Computed values

compound	space group	method	calculated minimum direct gap minus fundamental gap with the LAK functional [eV]
Sc2O2S	P-3m1	LAK	0.92